DFT results

We ran Stillinger-Weber (force field) on CdZn2STe2 (I-4m2) and found that its volume is 26.9 Å³/atom.
When In2GaAlP4 (Pm) (-3% axial strain in the [010] direction) is calculated with PET-OMAD-S (machine-learned potential), the volume is 22.5 Å³/atom.